Computed values

- Hf$_2$Ni$_2$Cu$_2$InAl (P$\bar{4}$m2, #115): r²SCAN imaginary part of the interband dielectric function at 3 eV 13, imaginary part of the interband dielectric function at 5 eV 13
- CaEuTi2N4 (Pmm2): r²SCAN+U Curie transition temperature 24 K
- V$_2$RhPd$_6$ (C2/m, #12): r²SCAN second-order elastic constant C$_{44}$ 112 GPa, second-order elastic constant C$_{55}$ 103 GPa, second-order elastic constant C$_{66}$ 116 GPa, second-order elastic constant C$_{15}$ -6.4 GPa, second-order elastic constant C$_{25}$ 9.2 GPa, second-order elastic constant C$_{35}$ 0.6 GPa
- Ho$_3$Cu$_4$Si$_4$ (Immm, #71): r²SCAN average volume of holmium atoms by Bader partitioning 15.4 Å3, average volume of copper atoms by Bader partitioning 14.2 Å3, average volume of silicon atoms by Bader partitioning 19.5 Å3
- Zr2Zn3 (Fdd2): r²SCAN mean atomic volume 17.7 A^3/atom
- KNaAl$_2$O(AsO$_4$)$_2$ (Pnma, #62): r²SCAN shifted to the HSE06 gap refractive index at 589 nm for light polarized along a 1.65, refractive index n along [010] at λ = 589 nm 1.65, RI at 589 nm (along c) 1.66
- Ca$_{12}$Cu$_6$In (Im$\bar{3}$, #204): r²SCAN bare conduction-electron plasma energy E$_p$ 2.29 eV, lowest-energy plasmon 10.12 eV, −ε′/ε″ (633 nm) 0.65, total solar absorptance of an opaque surface 35 %, visible transmittance T$_{vis}$ at a film thickness of 10 nm 43 %, average interband ε₂ between 800 and 2500 nm 37
- CaLaIr2Zn (Imm2): r²SCAN average interband ε₂ between 800 and 2500 nm 28